Formula, Symmetry, Case, Method, Theoretical energy gap [eV]
SnHf4S3Se7, P3m1, +1.6% uniaxial strain along [1-100], rev-vdW-DF2, 0.2
sodium lanthanum titanate, P4/mmm, -, B3LYP, 3.7
Zn4S2SeTe, P3m1, -1% uniaxial strain along [0001], HSE06@PBE, 1.2
Cu4ScGd, Pmna, -, HSE06, 0.0